Simulation summary

Crystal & Symmetry & expt. & Method & Result \\
\hline
PbMnF$_{6}$ & #225 & - & r2SCAN & density 4.12 g/cm³; cohesive energy 4.06 eV/atom \\
Na2LaGdTe4 & Cccm & - & r2SCAN+rVV10 & density 5.43 g/cm³; energy above competing phases 22 meV/atom; cohesive energy 4.17 eV/atom \\
Sr$_{2}$PbCu$_{2}$O$_{5}$ & #8 & - & r2SCAN & density 6.88 g/cm³; energy above competing phases 51 meV/atom; cohesive energy 4.59 eV/atom \\
CsCu$_{3}$Se$_{3}$ & #223 & - & PBEsol & density 6.04 g/cm³; states at Fermi level 0.66 per eV per atom \\
Cs2CuScBr6 & Fm-3m & - & r2SCAN & density 4.57 g/cm³; energy above competing phases 44 meV/atom; cohesive energy 3.42 eV/atom \\
PaAl$_{2}$ & #141 & - & r2SCAN & density 8.07 g/cm³; energy above competing phases 144 meV/atom; cohesive energy 4.72 eV/atom; states at Fermi level 0.96 per eV per atom \\
CuMn$_{2}$O$_{4}$ & #74 & CuMn2O4 (Fd-3m): density = 5.01 g/cm³ & r2SCAN & density 5.48 g/cm³; energy above competing phases 7 meV/atom \\
ScTiAsSe$_{2}$ & #160 & - & PBE+D3 & density 5.23 g/cm³; states at Fermi level 0.29 per eV per atom \\
Tm$_{2}$In & #65 & - & r2SCAN & density 9.31 g/cm³; energy above competing phases 82 meV/atom; states at Fermi level 0.92 per eV per atom \\
SiO$_{2}$ & #140 & SiO2 (phase not stated): density = 2.65 g/cm³ (crystalline); SiO2 (α): cohesive energy = 1851 kJ/mol (0 K, from formation enthalpies) & PBE & density 2.24 g/cm³; energy above competing phases 401 meV/atom; cohesive energy 5.99 eV/atom \\
CsBiTe$_{2}$ & #164 & - & r2SCAN+rVV10 & density 6.10 g/cm³; energy above competing phases 10 meV/atom; cohesive energy 2.81 eV/atom \\
Ba$_{2}$Gd$_{2}$Sn$_{3}$Te$_{8}$ & #3 & - & r2SCAN+rVV10 & density 5.99 g/cm³; cohesive energy 4.04 eV/atom \\